Relaxed structures from a DFT study of the aqueous cleavage of the Si-N bond of Si(OH)3-NH2 (a cluster model of silicon nitride) by HF; no further explicit waters

They can include metastable forms and fragments. Learned potentials proposed many of the starting structures.

The reactants' complex (1 F, 6 H, 1 N, 3 O and 1 Si atoms, singlet), relaxed in B3LYP-D4 in a continuum of water:
12
pbc="F F F"
O 1.434 0.971 -0.51
Si 0.199 -0.076 -0.295
O 0.029 -0.744 -1.776
O 0.161 -0.988 0.976
N -1.287 1.03 -0.152
F 1.847 -2.188 2.121
H 1.821 1.407 0.263
H -0.503 -1.549 -1.87
H 1.103 -1.648 1.596
H -1.375 1.686 -0.94
H -2.166 0.497 -0.115
H -1.261 1.601 0.704

The products' complex (1 F, 6 H, 1 N, 3 O and 1 Si atoms, singlet), relaxed in B3LYP-D4 in a continuum of water:
12
pbc="F F F"
O 0.839 -0.633 -1.372
Si -0.516 0.309 -1.283
O -0.353 1.632 -2.259
O -0.91 0.57 0.213
N 0.237 -0.587 2.207
F -1.668 -0.498 -2.107
H 1.217 -0.806 -2.247
H 0.224 2.343 -1.944
H -0.256 -0.09 1.337
H 1.227 -0.326 2.254
H -0.216 -0.308 3.084
H 0.174 -1.606 2.118

An intermediate (1 F, 6 H, 1 N, 3 O and 1 Si atoms, singlet), relaxed in B3LYP-D4 in a continuum of water:
12
pbc="F F F"
O 1.303 1.092 -0.074
Si 0.344 -0.27 0.043
O -0.199 -1.02 -1.347
O -0.305 -0.701 1.52
N -1.184 0.931 -0.147
F 1.683 -1.322 0.21
H 2.253 0.914 -0.015
H 0.35 -1.762 -1.638
H 0.21 -1.365 2.001
H -1.155 1.455 -1.027
H -2.074 0.425 -0.134
H -1.226 1.623 0.608
